Calculated properties

PBEsol gives monoclinic Rb4HClBr2 (P2/m) (remark: doubtful) a hole effective mass mh* harmonically averaged over directions of 4.032 mₑ.

HISS+SOC predicts that hexagonal calcium platinum gold phosphide Ca2PtAuP2 (P-6m2) (ε_biax = +4.5% in the (001) plane) has a volume per atom of 21.5 Å3/atom.